Formula & Symmetry & Case & Functional & Result \\
\hline
Ir3Ru2NiSc6 & C2/m & +3% uniaxial strain along [010] & r2SCAN & N(E) within ~0.4 eV of EF 0.339 states/eV per atom; elastic strain energy 9.551 meV per atom; uniaxial tensile stress (negative in compression) 6.137 GPa \\
WLuO4 & P2/c & +0.8% biaxial strain in the (010) plane & LDA & N(E) within ~0.4 eV of EF 0.460 states/eV per atom \\